When aluminum- and chlorine-doped TiO2 anatase (1 Al in place of titanium and 1 Cl in place of oxygen in 16 formula units) (lowest arrangement found, stress-free, space group P1, the ideal anatase cell's axes a ≤ b) is calculated with DFT-LDA (remark: the same calculation in PBEsol on the r2SCAN+rVV10 structure missed its lab check), the high-frequency dielectric constant along a is 6.69, the electronic dielectric constant ε∞ along b is 6.57 and the c-axis electronic dielectric constant is 6.11.
We ran HSE06 on r²SCAN+rVV10 geometries on monoclinic (P21/c) HfO2 with Sc on 6.25% of the cation sites and compensating vacancies on 1.56% of the O sites (clamped to the polar phase's (111) plane at +3% biaxial strain, in its own lowest orientation, one quasi-random Hf30Sc2O63 cell) (remark: not checked against measurements) and found that its theoretical band gap (counting any defect levels) is 5.33 eV.
We ran PBE0-D3(BJ)//ωB97X-D3(BJ) on the gas-phase dissociative ionization e⁻ + TaCl(NMe2) → Ta(NMe2) + Cl⁺ + 2 e⁻ (remark: not checked against measurements; a ground state's spin is unsure) and found that its 0 K thermochemical threshold energy is 18.03 eV.
We ran DD-PBE0 on HSE06 geometries on the arsenic–hydrogen complex (As_{Si}–H_{i}) in 4H-SiC (P63mc) (4H polytype, charge +1, spin 1/2, on the quasi-cubic site of Si, about Cs symmetry, nucleus: As with 3 C at 1.92 Å, part of the defect and with the most spin) (remark: this charge is never the stable one) and found that its eQV_zz/h at the ⁷⁵As nucleus is 9.11 MHz and its atomic spin population (Voronoi partitioning) is 0.359 electrons.
We ran scalar-relativistic r²SCAN on a pair of neutral Rb and Cs atoms in vacuum (lowest electronic state found, the interaction energy over the bare nuclei's repulsion) (remark: not checked against measurements) and found that its screening function χ at an internuclear separation of 3.75 Å is -1.4e-05.
We ran HISS on a Ga vacancy near the interface of Al2O3 on GaN(0001) (1.6 Å into the GaN from interface 2, the N face, (000-1), of GaN against Al2O3, at a site bonded to 4 N) (remark: one site in one model; a metastable level in HSE06; the same calculation in HSE06 missed its lab check) and found that its trap energy ET − EV for the 0/-1 transition, with respect to the GaN valence band is 1.77 eV.
We ran ωB97M-V/SMD//B3LYP-D4 on the aqueous cleavage of the Si-N bond of Si(NH2)3-NHSiH3 (a cluster model of silicon nitride) by H2O2 (keeping its O-O bond) (3 further explicit waters, etchant at 1 mol/L, associative path) (remark: this method missed its lab check; the change with temperature is unreliable; ωB97M-V's Si-N barriers are far below those from measured etch rates) and found that its overall free-energy barrier ΔG‡ (80 °C, largest climb from the reactants or any earlier minimum) is 64.9 kJ mol⁻¹ and its per-bond log10 TST rate (rate in s⁻¹) for 1 M etchant at T = 80 °C is 3.3.
We ran PBEsol ΔSCF on HSE06 geometries on an Al atom (bonded to 5 O at 1.83 to 1.94 Å; 3.7 Å from the defect's centre; 3.6 Å into the amorphous Al2O3 from the interface) at an O vacancy with added 2 H (charge +2; 0.1 Å into the amorphous Al2O3 from the interface) in a stack of a-Al2O3/a-InGaZn4O7 stack (remark: atoms' shifts narrowly missed their lab check; one small model of the interface; includes a wider rearrangement of the stack; atoms move off their sites; the frozen core made Al's shifts 12% off in test molecules) and found that its ΔBE(Al 2p) vs. the interior mean of defect-free amorphous Al2O3 is 1.44 eV, its initial-state component of the Al 2p binding-energy shift, referenced to the average peak position inside the pristine a-Al2O3 is 1.49 eV and its final-state term in ΔEB(Al 2p), taking the interior mean of the defect-free amorphous Al2O3 as zero is -0.05 eV.
When the reaction Si2H6 → SiH2(SiH3)* + H* (opening one of the surface's Si-O bonds) on dehydrated surface of amorphous SiO2 bearing strained, exposed Si centers and 1.4 free OH groups per square nanometer (1.45 nm² cell, gas at 10 Pa) is calculated with transition-state theory on optB88-vdW//r²SCAN+rVV10 (remark: r2SCAN+rVV10 missed its lab check on sticking probabilities; a lower, reacted state exists; one patch of a glass that a learned potential made; the slab has a lower form), the kB T² d ln k/dT for the reaction from the adsorbed state at 250 °C is 0.47 eV, the log k (base 10, k in s⁻¹) for the surface reaction from the adsorbed state at 250 °C is 6.2, the log kb (base 10, backward reaction, s⁻¹) at 250 °C is -2.3 and the log10 of the forward rate per site in s⁻¹ at 250 °C, ignoring the reverse reaction is 0.5.
We ran transition-state theory on ωB97M-V//r²SCAN+rVV10 on the reaction N-GaEt2* + NH3 → N-GaEt(NH2)* + C2H6 (co-reactant's ligand exchange; following N-H* + GaEt3 → N-GaEt2* + C2H6; the grafted Ga is bonded to one N and one NH2 of the surface) on β-Si3N4 (0001) surface with NH2 and NH densities of 6.0 and 6.0 nm⁻², respectively (1.50 nm² cell) (remark: r2SCAN+rVV10 missed its lab check on barriers) and found that its common logarithm of the barrier-crossing frequency per free site, in s⁻¹, from the gas at 1 Torr and 100 °C is -13.2, its common logarithm of the barrier-crossing frequency per free site, in s⁻¹, from the gas at 1 Torr and 200 °C is -9.6, its common logarithm of the barrier-crossing frequency per free site, in s⁻¹, from the gas at 1 Torr and 300 °C is -7.3, its common logarithm of the barrier-crossing frequency per free site, in s⁻¹, from the gas at 1 Torr and 400 °C is -5.6, its base-10 logarithm of the rate constant (s⁻¹) at 100 °C, with the adsorbed state as the initial state is -8.3 and its base-10 logarithm of the rate constant (s⁻¹) at 200 °C, with the adsorbed state as the initial state is -3.7.
When In_4 on clean Ta-terminated θ-TaN(0001) (unreacted with the surface) is calculated with GGA-PBEsol (remark: the same calculation in r2SCAN+rVV10 missed its lab check; a larger cell may hold a lower, longer shape), the energy of the heaped or upright form less the flat-lying form is 1.44 eV.
When gaseous Ru(C4H6) (name: (butadiene)ruthenium) is calculated with ωB97X-D3(BJ), the zero point energy (ZPE) is 2.394 eV.
We ran GGA-PBEsol on polar o-HfO2 with 6.25% of the cations replaced by Sc and 1.56% of the O sites left vacant as compensation (stress-free, one quasi-random Hf30Sc2O63 cell, uniform polarization reversal through the tetragonal structure) (remark: not checked against measurements) and found that its polarisation switching barrier is 62.4 meV per formula unit, its reaction energy of polarization switching, E_final − E_initial, without dopant rearrangement is 5.3 meV per formula unit and its spontaneous polarization Ps (half the switched charge along c) is 50.7 μC/cm2.
When a Zn atom (neighbours O at 1.96, 2.01, 2.07, 2.15 and 2.16 Å; nearest metal Ga at 2.71 Å; 2.9 Å from the defect) at interstitial H (charge +1; as a hydroxyl; nearest metals In at 2.6 Å, Zn at 2.6 Å, In at 2.6 Å, Ga at 2.7 Å and Zn at 2.9 Å) in a-InGaZnO4 cooled at a rate of 3 × 10¹² K/s is calculated with LAK ΔSCF on r²SCAN geometries (remark: not checked against measurements; a learned potential made the glass; includes a lasting rearrangement of the glass; without the cell's charged background, about 0.2 eV higher per unit of positive charge), the ΔEB(Zn 2p) with respect to the pristine-film Zn average is -0.20 eV.
When a slab model of the monoclinic HfO2 (101) surface (P21/c, free-standing, 12 cation layers) (bare) is calculated with r²SCAN+rVV10 (remark: not checked against measurements), the surface energy γ (mean of both faces) is 2.13 J m-2, the ΔE_tot w.r.t. the bulk P21/c phase is 452.2 meV per cation and the unsigned vacuum potential jump ΔV_vac between opposite faces is 0.01 eV.
We ran r²SCAN+rVV10 on isolated W_ad on pseudomorphic W_2ML/Mo(110) (remark: this method missed its lab check on metal adatoms; the added element's arrangement is assumed) and found that its adsorption energy relative to the free atom (negative = bound) is -6.814 eV.
When the etch step HBr(g) → Br (on 1 Ti) + H (on 1 O) (HBr splitting its H-Br bond, starting over Ti and O) on fluorinated anatase TiO2(001), with 4.7 terminal F per nm² (1.28 nm² cell) is calculated with ωB97M-V//r²SCAN+rVV10 (remark: not checked against measurements; a higher saddle may lie on the way; the saddle covers only a later part of the step), the intrinsic activation energy (relative to the adsorbed reactant) is 0.38 eV, the TS energy relative to separated reactants is 0.06 eV and the overall barrier (largest rise from any state to a later one) is 0.38 eV.
We ran r2SCAN meta-GGA on a calcium-for-aluminum substitution in alpha-Al2O3 (net spin 1 μB at charge 0 and 0 μB at charge -1) (remark: this method missed its lab check) and found that its (0/-1) charge transition level above the VBM is 0.42 eV and its (0/-1) charge transition level below the CBM is 6.73 eV.
When SbCl2I → SbClI + Cl (gas phase) is calculated with B2GP-PLYP-D3(BJ)//ωB97X-D3(BJ) (remark: not checked against measurements), the BDE at 0 K is 3.23 eV.
We ran GGA-PBEsol on Si migration by the vacancy mechanism in wurtzite AlN (P63mc) (path: the lowest for long-range travel within one plane, on Al's site, paired with a vacancy of Al, charge -2) (remark: not checked against measurements) and found that its barrier height for migration is 3.03 eV.
We ran rev-vdW-DF2 on the reaction Rh(CH3C(O)CC(CH3)O)(acac)2* → Rh(acac)2* + CH3C(O)CC(CH3)O* on Al/Rh-terminated RhAl(110) (acac: acetylacetonate) (remark: this method puts whole depositions too far uphill; the surface itself rearranges; close to its periodic image, so may depend on the cell's size) and found that its ΔE_rxn (species adsorbed separately) is -0.23 eV.
When the aqueous cleavage of the Sn-O bond of Sn(OH)3-OSn(OH)3 (a cluster model of SnO2) by oxalic acid (3 further explicit waters, etchant at 1 mol/L, a path on which the metal first binds the new group) is calculated with ωB97M-V/C-PCM//B3LYP-D4 (remark: this method missed its lab check; no saddle was found, so a constrained structure stands in for it; includes the metal's uptake of water; the metal may hold too few waters; forms with a further bridge, which can be much lower, were left out), the ΔG‡ of TS4 (Sn–O bond scission) measured from the separated reactants at 25 °C is -101.2 kJ mol⁻¹.
We ran B3LYP-D4/C-PCM on the 1st TS of Ti-O scission in TiO2 wet etching (etchant H3PO4, water solvent, cluster model TiF3-OTi(OH)3) (3 further explicit waters, etchant at 1 mol/L, a path on which the metal first binds the new group; at this point: Ti-O forms and H transfer) and found that its Ti-O bond distance (bond to the leaving group) is 1.819 Å, its imaginary-mode frequency νi (magnitude) is 48 cm^-1, its Ti···O distance for the bond being formed is 3.173 Å and its angle between the incoming and leaving groups at the reaction center is 68 °.
When the reaction MoO2Cl2 → MoO2Cl* + Cl* at a full inhibitor layer of butylphosphonic acid (bound by BuPO3H2 → PC4H10O3* + ½ H2; 5.7 per nm²), less one molecule per cell, on clean ruthenium (0001) surface (1.57 nm² cell) is calculated with r²SCAN+rVV10 (remark: not checked against measurements; from a constrained structure, not a true saddle; the reference layer relaxed to a lower form), the TS energy relative to separated reactants is -2.33 eV and the Ea from the adsorbed state is 0.31 eV.